Simulation summary

We ran r2SCAN on ordered In₀.₂₅Al₀.₇₅P₀.₅Sb₀.₂₅As₀.₂₅ (Cm, no. 8) and found that its volume is 24.3 Å³/atom.
We ran HSE06 on Sn substituting for Bi (8-fold site) in CaCuBi2 (P4/nmm) (1 in 16) and found that its substitution energy is 0.25 eV.
We ran MS0 on a neutral cobalt antisite on the silicon site (Co_Si) in TaCoSi (Pnma, no. 62) (calculated in a cell of 24 atoms) and found that its density of states within about 0.4 eV of the Fermi level is 0.499 states/eV per atom.
When Mg3ZnGa2P2N8 (P1) is calculated with PBEsol, the static dielectric constant is 9.4.
We ran PBEsol on LaSc₂In₃ (P4/mmm, no. 123) and found that its volume is 24.1 Å³/atom.
We ran r2SCAN on the (110) facet of YSc₂Ir₃ (P4/mmm, no. 123) (t_film = 4.6 Å) (remark: doubtful) and found that its density of states within about 0.2 eV of the Fermi level is 0.349 states/eV per atom.
We ran r2SCAN+rVV10 on a neutral tellurium vacancy defect (Va_Te) (next to 2 Cr, 1 In and 1 V) in InCr₃VTe₈ (R3m, no. 160) (26-atom supercell, referenced to the pure elements) (remark: doubtful: it includes the strain energy of another functional's geometry) and found that its formation energy is 1.91 eV.
When Ti₄VIr₃ (I4/mmm, no. 139) is calculated with PBEsol, the elastic constant C33 is 378.9 GPa, the elastic constant C44 is 83.81 GPa, the Poisson's ratio (Hill average) is 0.330, the longitudinal speed of sound in a polycrystal is 5.396 km/s, the transverse speed of sound in a polycrystal is 2.718 km/s and the elastic Debye temperature is 373.2 K.
When a zinc-for-cobalt substitution (Zn_Co) in B2 CoSi (x_Zn = 12.5%) is calculated with HISS, the density of states within about 0.4 eV of the Fermi level is 0.203 states/eV per atom, the spin polarisation near the Fermi level is 59.70 %, the net spin moment of the cell is 6.28 μB and the largest spin moment on one atom is 1.270 μB.
When a neutral interstitial carbon atom (Cᵢ) in Ba₈IrO₂ (P1̄, no. 2) (calculated in a cell of 33 atoms) is calculated with r2SCAN, the density of states within about 0.4 eV of the Fermi level is 0.858 states/eV per atom.
We ran SevenNet-0 (machine-learned potential) on a cobalt-for-nickel substitution (Co_Ni) in YNi₄Zn₈ (C2/m, no. 12) (1 out of 8) and found that its substitution energy is 0.51 eV.
We ran PBEsol on Cs₂AlF₅ (P4/mmm, no. 123) and found that its formation energy is -3.26 eV/atom.
We ran rVV10 on a neutral Pt-on-S antisite (site 2 of 6) in Sn3PtS6Se2 (P3m1) (36-atom cell, from the pure elements) and found that its formation energy is 1.14 eV.
When Zn2Si2PSbAs2 (C2) is calculated with PBEsol, the mean distance from As to its 4 nearest neighbours is 2.420 Å and the mean distance from Sb to its 4 nearest neighbours is 2.573 Å.
When the (110) facet of ordered In₀.₅Ga₀.₅As₀.₅Sb₀.₅ (P222₁, no. 17) (t_film = 4.3 Å) is calculated with r2SCAN, the surface energy is 0.40 J/m2.
When a silicon-for-oxygen substitution (Si_O) (site 1 of 2) in CaNi₄O₈ (R3̄m, no. 166) (1 out of 16) is calculated with r2SCAN+rVV10 (remark: doubtful: a label or description may not fit the structure that was computed), the substitution energy is -4.41 eV.
When InGa₄AlAs₅N (P3, no. 143) is calculated with SCAN+rVV10 (remark: doubtful: it includes the strain energy of another functional's geometry), the energy of mixing from InGa4AlN6 and InGa4AlAs6 in the P3 structure is 87.78 meV/atom.
We ran PBEsol on the (110) facet of Co₂AlSi (P4/mmm, no. 123) (t_film = 15.2 Å) and found that its mean distance to the nearest neighbour is 2.348 Å, its distance between the film's outermost nuclei is 13.66 Å and its shortest distance between two atoms is 2.241 Å.
We ran MS0 on a manganese-for-tellurium substitution (Mn_Te) in TeO₃ (R3̄c, no. 167) (x_Mn = 6.25%) and found that its net spin moment of the cell is 1 μB and its largest spin moment on one atom is 2.137 μB.
We ran r2SCAN+SOC on a neutral interstitial boron atom (Bᵢ) in NbRh₂Cu (P4/mmm, no. 123) (calculated in a cell of 32 atoms) and found that its density of states within about 0.4 eV of the Fermi level is 0.580 states/eV per atom.
We ran HSE12s on the (11-20) surface of Fe2Co2Ni (R3m) (7.4 Å film) and found that its magnetic moment is 2.35 μB/atom.
When Y₂PTe (R3m, no. 160) is calculated with MACE-MPA-0 (machine-learned potential), the bulk modulus is 72 GPa.
We ran r2SCAN on a neutral magnesium antisite on the zinc site (Mg_Zn) (site 5 of 5) in ordered Mg₀.₁₂₅Zn₀.₈₇₅S₀.₁₂₅Se₀.₈₇₅ (Cm, no. 8) (32-atom supercell, referenced to the pure elements) (remark: doubtful: it includes the strain energy of another functional's geometry) and found that its formation energy is -1.18 eV.
We ran r2SCAN on a neutral O vacancy (site 1 of 4) in CaNbSi2O7 (C2) (33-atom cell) and found that its mean outward shift of the defect site's first shell of neighbours is -0.241 Å and its largest shift of a host atom is 0.266 Å.